First-principles data

S on N's site next to Si on Al's site in wurtzite AlN (space group P63mc) (charge +1, spin 1/2, about Cs symmetry, nucleus: Al with 4 N at 1.88 to 1.94 Å, 2.65 Å from the atom with the most spin, mean of 2 alike) was studied in DFT-HSE06 (remark: the isotropic part lacks core polarization), where its principal ²⁷Al hyperfine coupling of smallest magnitude equals -2.06 MHz, its principal ²⁷Al hyperfine coupling of second-largest magnitude equals -18.2 MHz and its ²⁷Al principal hyperfine constant Aii (largest in magnitude) equals -18.2 MHz.

Within DFT-HSE06, the Hf–N complex (Hf_Al–N_O) in alpha-Al2O3 (charge +1, spin 1/2, about C1 symmetry, nucleus: Al with 5 O at 1.86 to 2.00 Å and 1 N at 1.91 Å, 1.91 Å from the atom with the most spin) (remark: the isotropic part lacks core polarization) is found to have a principal ²⁷Al hyperfine coupling of smallest magnitude of -17.0 MHz, a principal ²⁷Al hyperfine coupling of second-largest magnitude of -20.8 MHz and a ²⁷Al principal hyperfine constant Aii (largest in magnitude) of -21.0 MHz.